First-principles data

Compound	Space group	Case	Functional	Remark	Result
4H-SiC	P63mc	Mg on C's site, 4H polytype, quasi-cubic (k) C site, charge +2, 2 unpaired electrons, Mg relaxed off the site, no free-carrier scattering, 1e20 defects/cm³	HSE06 (partly with r2SCAN force constants) + T-matrix and Boltzmann transport	the same calculation in r2SCAN missed its lab check on dopants that give free carriers; the defect's scattering is probably a little low; leaves out scattering by the defect's spin or reorientation; from a small supercell, whose images affect the defect strongly	average phonon-defect scattering rate at 2 THz due to force-constant changes only 0.77 ns⁻¹; average phonon-defect scattering rate at 3 THz due to force-constant changes only 7.2 ns⁻¹; average phonon-defect scattering rate at 4 THz due to force-constant changes only 300 ns⁻¹; average phonon-defect scattering rate at 6 THz due to force-constant changes only 91 ns⁻¹; average phonon-defect scattering rate at 8 THz due to force-constant changes only 200 ns⁻¹; average phonon-defect scattering rate at 12 THz due to force-constant changes only 230 ns⁻¹
the reaction Ru(C2H5)Cp(CO)2* → Ru(C2H4)Cp(CO)2* + H* on Ru(0001)	-	-	harmonic transition-state theory on rev-vdW-DF2	this method missed its lab check on barriers	log10 k_fwd (s⁻¹) at 200 °C 7.1; log10 k_fwd (s⁻¹) at 300 °C 8.1; log10 k_fwd (s⁻¹) at 400 °C 8.8; lg(k_rev/s⁻¹) at 300 °C, site-normalised, unit coverages -6.8; log10 of the reaction probability per gas-surface collision at 300 °C 0.0